DFT results

the (001) GeSi$_{3}$O$_{8}$ surface in Immm, #71 (d$_{slab}$ = 9.1 Å) was studied in rigid-ion Morse (force field), where its surface energy γ equals 1.94 J/m². Within DFT-PBE, the (11-20) surface of MgZnO2 in P3m1 (9.8 Å film) (remark: doubtful: it includes the strain energy of another functional's geometry) is found to have a surface energy γ of 1.32 J/m². In the lab, Pd (fcc, Fm-3m) shows a mean surface energy of 2.1 J/m². The (111) face of palladium (Pd) in Fm$\bar{3}$m, #225 (d$_{slab}$ = 17.9 Å) was studied in RPBE (remark: doubtful: it includes the strain energy of another functional's geometry), where its surface energy γ equals 1.09 J/m². The (100) surface of FeB-type HfSi in Pnma (10.2 Å film) was studied in MACE-MPA-0 (machine-learned potential), where its surface energy γ equals 2.28 J/m². Within DFT-PBEsol, the (11$\bar{2}$0) face of magnesium peroxide (MgO$_{2}$) in R$\bar{3}$m, #166 (d$_{slab}$ = 4.8 Å) is found to have a surface energy γ of 1.56 J/m². the (0001) ilmenite-type magnesium metastannate surface in R$\bar{3}$, #148 (d$_{slab}$ = 14.1 Å) was studied in DFT-PBE (remark: doubtful: it includes the strain energy of another functional's geometry), where its surface energy γ equals 0.87 J/m². Within DFT-r2SCAN, the (111) Ca$_{2}$OsH$_{6}$ surface in Fm$\bar{3}$m, #225 (d$_{slab}$ = 8.3 Å) (remark: doubtful: it includes the strain energy of another functional's geometry) is found to have a surface energy γ of 0.60 J/m². Within PET-OMAD-S (machine-learned potential), the (001) trirutile magnesium tantalate surface (d$_{slab}$ = 9.2 Å) is found to have a surface energy γ of 2.12 J/m².